First-principles data

| Compound | Symmetry | Theory | Heat of formation [eV/atom] |
|---|---|---|---|
| W2InCuO8 | #15 | r2SCAN+D3(BJ)-ATM | -2.02 |